First-principles data

Formula & Space group & System & Method & Remark & Result \\
\hline
KHS & P21/m & +2.4% biaxial strain in the (001) plane & r²SCAN+D3(BJ) & without LO-TO splitting & highest optical phonon frequency at Γ 2653 cm-1 \\
monoclinic CdSe4TeZn4 & Cm, monoclinic & - & DFT-r2SCAN & - & D_calc 5.433 g/cm^3; average nearest-neighbor distance ⟨d_NN⟩ 2.488 Å; lattice parameter a 13.73 Å; lattice parameter b 4.130 Å; c-axis lattice parameter 10.14 Å; conventional unit-cell parameter β 119.7 deg \\
orthorhombic O2Si & Ibam, orthorhombic & at a pressure of 6 GPa & DFT (LDA) & - & lowest optical phonon frequency at Γ (imaginary shown as negative) 208.9 cm-1 \\
orthorhombic Fe3OsRu2Ta3Zn3 & Imm2, orthorhombic & - & DFT-r2SCAN & doubtful: it includes the strain energy of another functional's geometry & ΔE_mix vs. F-43m TaRuFeZn and F-43m TaOsFeZn -1.087 meV per atom \\
cubic PdRhV6 & Pm-3, cubic & - & DFT (LDA) & - & formation energy from the elements -0.25 eV atom⁻¹ \\
tetragonal AlPd2Pt & P4/mmm, tetragonal & - & DFT-PBEsol & - & density of states within about 0.2 eV of the Fermi energy 0.788 states/eV per atom; average v_F 3.659 10⁵ m/s; polycrystalline shear modulus in the Voigt-Reuss-Hill approximation 76.41 GPa; polycrystalline Young's modulus (Hill) 204.6 GPa; c11 271.6 GPa; c12 181.0 GPa \\
CuBC4N4 & P-43m & - & DFT-PBEsol & without LO-TO splitting & highest optical phonon frequency at Γ 2266 cm-1 \\
Zn3CoN & P4/mmm & +1% uniaxial strain along [001] & SCAN+rVV10 & - & cell volume per atom 12.3 Å³ per atom \\
tetragonal Ga2PSb & P-4m2, tetragonal & - & DFT-r2SCAN & - & ΔE_mix vs. F-43m GaP and F-43m GaSb 78.98 meV per atom \\
cubic InPtSi & F-43m, cubic & - & DFT-PBEsol & - & density of states within about 0.2 eV of the Fermi energy 0.341 states/eV per atom; average v_F 9.292 10⁵ m/s; polycrystalline shear modulus in the Voigt-Reuss-Hill approximation 17.65 GPa; polycrystalline Young's modulus (Hill) 50.64 GPa; c11 161.1 GPa; c12 112.4 GPa \\
cubic HgNa2Te & Fm-3m, cubic & - & DFT-r2SCAN & - & effective mass of electrons 0.23 m_0 \\
LiFeF6 & P312 & on the lattice of LiRuF6 & PBEsol+U & - & lowest optical phonon frequency at Γ (imaginary shown as negative) 81.98 cm-1 \\